Computed values

AlN (P63mc), Se on N's site at the threading edge (a-type) dislocation, Burgers vector 1/3⟨11-20⟩, line along [0001], glide plane (1-100), core structure: 4 ring, one defect per 10.0 Å of line by r2SCAN meta-GGA -> distance from Se to its nearest atom (at the core, charge +1) 2.50 Å, Löwdin charge of Se (at the core, charge +1) -0.16 e, distance of its best site from the core's centre (charge +1) 0.5 Å, excess Voronoi volume of its best site in the clean core (charge +1) 16.3 %